[r2SCAN + Boltzmann transport] bcc Ta (remark: the mean free path is too short for Boltzmann transport to be reliable): phonon-limited resistivity at 295 K = 13.9 μΩ cm, phonon-limited resistivity at 373 K = 17.8 μΩ cm, phonon-limited resistivity at 673 K = 32.4 μΩ cm
[r2SCAN + Boltzmann transport] Ru2Si in Pnma (remark: this method missed its lab check; the mean free path is too short for Boltzmann transport to be reliable): phonon-limited resistivity at 295 K (along a) = 57.5 μΩ cm, phonon-limited resistivity at 295 K (along b) = 25.9 μΩ cm, phonon-limited resistivity at 295 K (along c) = 46.3 μΩ cm, phonon-limited resistivity at 295 K (averaged over directions) = 38.7 μΩ cm
[r2SCAN + Boltzmann transport] CrB-type WB (remark: this method missed its lab check): phonon-limited resistivity at 295 K (along a) = 16.3 μΩ cm, phonon-limited resistivity at 295 K (along b) = 12.1 μΩ cm, phonon-limited resistivity at 295 K (along c) = 11.2 μΩ cm, phonon-limited resistivity at 295 K (averaged over directions) = 12.9 μΩ cm
[PBEsol + Boltzmann transport] D019 MoRh3 in P6_3/mmc (remark: the same calculation in r2SCAN missed its lab check): phonon-limited resistivity at 295 K (along a) = 17.4 μΩ cm, phonon-limited resistivity at 295 K (along c) = 17.1 μΩ cm, phonon-limited resistivity at 295 K (averaged over directions) = 17.3 μΩ cm
[RPBE + Boltzmann transport] rock-salt YS in Fm-3m (remark: the same calculation in r2SCAN missed its lab check; the mean free path is too short for Boltzmann transport to be reliable): phonon-limited resistivity at 295 K = 30.1 μΩ cm, phonon-limited resistivity at 373 K = 38.4 μΩ cm, phonon-limited resistivity at 673 K = 68.4 μΩ cm
[RPBE + Boltzmann transport] Au2TiAl in Fm-3m (remark: the same calculation in r2SCAN missed its lab check; the phonons aren't converged; the lattice has imaginary phonons at 295 K in one or more functionals; the mean free path is too short for Boltzmann transport to be reliable): phonon-limited resistivity at 295 K = 51.5 μΩ cm, phonon-limited resistivity at 373 K = 65.0 μΩ cm, phonon-limited resistivity at 673 K = 114 μΩ cm
[r2SCAN + spin-orbit coupling + Boltzmann transport] B2 ScRu in Pm-3m (remark: the same calculation in r2SCAN missed its lab check): phonon-limited resistivity at 295 K = 7.09 μΩ cm, phonon-limited resistivity at 373 K = 9.18 μΩ cm, phonon-limited resistivity at 673 K = 16.8 μΩ cm
[r2SCAN + spin-orbit coupling + Boltzmann transport] Re3N in P-6m2 (remark: the same calculation in r2SCAN missed its lab check): phonon-limited resistivity at 295 K (along a) = 17.7 μΩ cm, phonon-limited resistivity at 295 K (along c) = 11.8 μΩ cm, phonon-limited resistivity at 295 K (averaged over directions) = 15.2 μΩ cm
[r2SCAN + spin-orbit coupling + Boltzmann transport] Li2AgSn in F-43m (remark: the same calculation in r2SCAN missed its lab check): phonon-limited resistivity at 295 K = 9.43 μΩ cm, phonon-limited resistivity at 373 K = 12.2 μΩ cm, phonon-limited resistivity at 673 K = 22.6 μΩ cm
[RPBE + Boltzmann transport] LiC6 in P6/mmm (remark: the same calculation in r2SCAN missed its lab check): phonon-limited resistivity at 295 K (along a) = 3.04 μΩ cm, phonon-limited resistivity at 295 K (along c) = 30.4 μΩ cm, phonon-limited resistivity at 295 K (averaged over directions) = 4.34 μΩ cm
[r2SCAN + Boltzmann transport with electron-phonon scattering] body-centered cubic Na: phonon-limited resistivity at 295 K = 2.96 μΩ cm, electron mean free path at 295 K, as ρλ over the phonon-limited resistivity = 48.2 nm
[r2SCAN + Boltzmann transport] Laves phase Mg2Cu3Si (remark: this method missed its lab check): phonon-limited resistivity at 295 K (along a) = 10.0 μΩ cm, phonon-limited resistivity at 295 K (along c) = 4.35 μΩ cm, phonon-limited resistivity at 295 K (averaged over directions) = 6.99 μΩ cm
[r2SCAN + Boltzmann transport] CaAg2Ge2 in I4/mmm (remark: this method missed its lab check): phonon-limited resistivity at 295 K (along a) = 14.1 μΩ cm, phonon-limited resistivity at 295 K (along c) = 8.27 μΩ cm, phonon-limited resistivity at 295 K (averaged over directions) = 11.4 μΩ cm
[r2SCAN + Boltzmann transport] D011 Al3Ni (remark: this method missed its lab check): phonon-limited resistivity at 295 K (along a) = 14.4 μΩ cm, phonon-limited resistivity at 295 K (along b) = 12.1 μΩ cm, phonon-limited resistivity at 295 K (along c) = 14.7 μΩ cm, phonon-limited resistivity at 295 K (averaged over directions) = 13.6 μΩ cm
[r2SCAN + Boltzmann transport] beta1-Cu3Al in Fm-3m (remark: this method missed its lab check; the phonons aren't converged; the lattice has imaginary phonons at 295 K in one or more functionals): phonon-limited resistivity at 295 K = 4.28 μΩ cm, phonon-limited resistivity at 373 K = 5.49 μΩ cm, phonon-limited resistivity at 673 K = 10.1 μΩ cm
[PBEsol + Boltzmann transport with electron-phonon scattering] 1T-NiTe2 in P-3m1 (remark: the same calculation in r2SCAN missed its lab check; without dispersion, so weakly bound layers or chains may lie too far apart): phonon-limited resistivity at 295 K (along a) = 17.7 μΩ cm, phonon-limited resistivity at 295 K (along c) = 18.8 μΩ cm, phonon-limited resistivity at 295 K (from the conductivity's mean over directions) = 18.1 μΩ cm, electron mean free path at 295 K, as ρλ over the phonon-limited resistivity = 6.74 nm